DFT results

Na3OCl in Pm-3m, +2% biaxial strain in the (111) plane | HSE06@PBE | calculated minimum direct band gap 3.541 eV
Zr4Al2CN in P-3m1, #164, uniaxial strain ε = -1.5% along [11-20] | DFT (PBEsol) | DOS near E_F (about ±0.2 eV) 0.368 states/eV per atom | strain energy 2.936 meV per atom | tension-positive uniaxial stress -3.636 GPa
Hf2As2S in P-3m1, #164 | r2SCAN meta-GGA | directionally averaged hole effective mass (harmonic mean) 0.311 mₑ
zinc-blende InN | DFT (PBE) | a 5.055 angstrom | mass density 6.626 g/cc | ⟨d_NN⟩ 2.189 angstrom [experimental value: a = 4.98 Å (cubic, 300 K), density 6.97 g/cm³ (cubic, X-ray)]